First-principles data

compound & space group & case & functional & remark & result & experimental value \\
\hline
GaBP2 & P-4m2 & - & optB88-vdW & - & lowest zone-center optical phonon frequency (negative if imaginary) 164.2 cm^-1 & - \\
ordered InP0.4As0.6 & R3m, rhombohedral & - & PET-OMAD-S (machine-learned potential) & - & lowest zone-center optical phonon frequency (negative if imaginary) 32.01 cm^-1 & - \\
ordered AlP0.25As0.5Sb0.25 & Pm, monoclinic & - & PET-OMAD-S (machine-learned potential) & - & lowest zone-center optical phonon frequency (negative if imaginary) 53.68 cm^-1 & - \\
LaLuO3 & P21/m & - & MACE-MPA-0 (machine-learned potential) & - & lowest zone-center optical phonon frequency (negative if imaginary) 72.76 cm^-1 & - \\
WC-type NbN & - & - & PBE & - & lowest zone-center optical phonon frequency (negative if imaginary) 505.1 cm^-1 & - \\
rhombohedral Al4C3 & R-3m & +3% biaxial strain in the (0001) plane & PBEsol & - & lowest zone-center optical phonon frequency (negative if imaginary) 169.7 cm^-1; mean clamped-ion dielectric constant 8.388; direction-averaged n(0) 2.896 & unstrained Al4C3 (R-3m): refractive index = 2.7 (at 589 nm, single value) \\
Ga3P2Bi & I-4m2, tetragonal & - & PBE & - & lowest zone-center optical phonon frequency (negative if imaginary) 42.41 cm^-1 & - \\
1T-PtSe2 & P-3m1 & -2.25% biaxial strain in the (0001) plane & PBE+D3(BJ) & - & lowest zone-center optical phonon frequency (negative if imaginary) 165.5 cm^-1 & - \\
MnNi2 & P-3m1, trigonal & - & LDA & - & lowest zone-center optical phonon frequency (negative if imaginary) 127.3 cm^-1 & - \\
alpha-Zr & P6_3/mmc, hexagonal & - & PET-OMat-S (machine-learned potential) & - & lowest zone-center optical phonon frequency (negative if imaginary) 57.47 cm^-1 & - \\
ZnSnS2 & R-3m, rhombohedral & - & PET-OMat-S (machine-learned potential) & - & lowest zone-center optical phonon frequency (negative if imaginary) -82.57 cm^-1 & - \\
ordered AlP0.5As0.25Sb0.25 & R3m, rhombohedral & - & GFN1-xTB (tight binding) & - & lowest zone-center optical phonon frequency (negative if imaginary) 15.09 cm^-1 & - \\
PtCuAl2 & P4/mmm, tetragonal & - & r2SCAN & - & lowest zone-center optical phonon frequency (negative if imaginary) 96.75 cm^-1 & - \\
Sc2GeSnO7 & Cm, monoclinic & - & MACE-MPA-0 (machine-learned potential) & - & lowest zone-center optical phonon frequency (negative if imaginary) 35.32 cm^-1 & - \\
Ta3VS10 & Pm, monoclinic & - & PET-MAD-S 1.6 (machine-learned potential) & doubtful: it relaxed to a cell whose proportions differ from the given one's by over 8% & lowest zone-center optical phonon frequency (negative if imaginary) 24.89 cm^-1 & - \\
Ga2CS & R3m, rhombohedral & uniaxial strain ε = +1% along [0001] & PBEsol & - & lowest zone-center optical phonon frequency (negative if imaginary) 98.95 cm^-1 & - \\